DFT results

We ran r2SCAN+D3(BJ) on rhombohedral Te$_{2}$Se (space group R3m, No. 160) ((0001) biaxial strain, ε = -3%) and found that its mean atomic volume is 29.7 Å3/atom.

We ran DFT-PBEsol on rhombohedral cuprous nitrate (CuNO$_{3}$) (space group R-3c, No. 167) (remark: without LO-TO splitting) and found that its highest phonon wavenumber at q = 0 (without LO–TO splitting) is 1242 cm^-1.

When trigonal PbCdTeO$_{6}$ (space group P312, No. 149) is calculated with DFT-PBEsol, the C$_{33}$ is 114.5 GPa, the C$_{44}$ is 27.82 GPa, the ν (Hill average) is 0.342, the polycrystalline longitudinal sound velocity is 4.635 km s⁻¹, the aggregate shear-wave velocity V$_{S}$ is 2.271 km s⁻¹ and the Θ$_{D}$ (elastic) is 319.1 K.

When triclinic HgZn$_{3}$Mg$_{4}$As$_{4}$ (space group P1, No. 1) is calculated with DFT-PBEsol, the formation energy per atom is -0.27 eV per atom.

We ran AM05 on tetragonal AgNiSc$_{2}$ (space group P4/mmm, No. 123) and found that its DOS near E$_{F}$ (about ±0.2 eV) is 0.776 states/eV per atom and its average band velocity magnitude at E$_{F}$ is 4.388 10⁵ m/s.

We ran mTASK on PbCdS2 (space group P3m1) (on the lattice of PbCdSe2) and found that its theoretical E$_{gap}$ is 2.79 eV.

We ran DFT-HSE06 on monoclinic Fe$_{5}$Ge (space group C2/m, No. 12) and found that its net spin moment is 2.36 μB per atom.

When SrCaGa2 (space group Amm2) is calculated with SCAN+rVV10, the DOS near E$_{F}$ (about ±0.2 eV) is 0.471 states/eV per atom and the average band velocity magnitude at E$_{F}$ is 5.157 10⁵ m/s.

We ran DFT-PBEsol on orthorhombic Au$_{2}$SiS$_{3}$ (space group Cmc2$_{1}$, No. 36) and found that its formation energy per atom is -0.30 eV per atom.

We ran DFT (LDA) on cubic LiTeF$_{6}$ (space group Fm-3m, No. 225) (lattice parameters set to AgTeF$_{6}$ values) and found that its DOS near E$_{F}$ (about ±0.2 eV) is 0.503 states/eV per atom.

We ran r2SCAN+D4 on orthorhombic LaBrI$_{2}$ (space group Cmcm, No. 63) ((010) biaxial strain, ε = +1.5%) and found that its theoretical lowest direct band-gap energy E$_{dir}$ is 2.928 eV.

When tetragonal MoNbN (space group P4/nmm, No. 129) ((001) biaxial strain, ε = +2%) is calculated with DFT-HSE06, the mean atomic volume is 12.5 Å3/atom.

We ran r2SCAN+D3(BJ) on rhombohedral AuK$_{2}$Cs$_{3}$Sb$_{2}$ (space group R-3m, No. 166) ((0001) biaxial strain, ε = +2.4%) and found that its mean atomic volume is 41.9 Å3/atom.

We ran DFT-r2SCAN on orthorhombic AlNi$_{8}$La$_{2}$Si (space group Immm, No. 71) and found that its mass per unit volume is 7.723 g/cc, its average nearest-neighbor distance ⟨d$_{NN}$⟩ is 2.475 angstrom, its lattice parameter a is 5.190 angstrom, its lattice constant b is 7.991 angstrom, its cell parameter along the c axis is 8.321 angstrom and its Al-site bond length averaged over the 8 nearest neighbours is 2.460 angstrom.

We ran DFT-PBEsol on AgSnSb (space group F-43m) (+2.25% uniaxial strain along [001], other dimensions held) and found that its ΔE vs. the undeformed cell is 3.217 meV atom⁻¹ and its σ$_{uniaxial}$ (tensile > 0) is 1.897 GPa.

We ran DFT-PBEsol on monoclinic HgCu$_{2}$GeS$_{3}$Se (space group Cm, No. 8) and found that its mean atomic volume is 20.2 Å3/atom.